DFT results

O(2×1)/Mo(110) with threefold-hollow adsorption at θ_O = 0.5, surface Mo atom (bonded to O and 10 Mo, and to Cl of the adsorbate; 1.1 Å below the adsorbate-free surface's top heavy atom) beside intact adsorbed SiMe3Cl, at a coverage of 0.89/nm² / PBEsol ΔSCF on r²SCAN+rVV10 geometries (remark: its lab check passed, but had no case like this; at best metastable, as a reacted form is lower) / molybdenum 3d5/2 electron binding energy below the Fermi level after calibration against a single experimental peak: 228.07 eV / XPS chemical shift of Mo 3d5/2 from the substrate component: 0.18 eV